DFT results

| Compound | Case | Method | Remark | Specific resistance added to the clean boundary's [fΩ m²] | Specific resistance [fΩ m²] | Mean electron reflection probability [%] | Landauer conductance per area [×10¹⁵ S/m²] |
|---|---|---|---|---|---|---|---|
| Co replacing Si at a (101) twin boundary in NiSi (MnP-type) | 1.98 solutes per nm² of boundary | LDA + Landauer transport | the same calculation in r2SCAN missed its lab check on pure metals' clean boundaries; a lower structure may exist; what a magnetic solute adds depends strongly on the functional; may not be converged | 1.14 | 2.72 | 63.3 | 0.2326 |
| Cu replacing Sc at the Σ = 3 (112)[1-10] symmetrical tilt grain boundary in Cu3Au-type Al3Sc | 0.61 solutes per nm² of boundary | LAK + Landauer transport | the same calculation in r2SCAN missed its lab check on pure metals' clean boundaries; may not be converged | 0.030 | 1.81 | 50.4 | 0.2786 |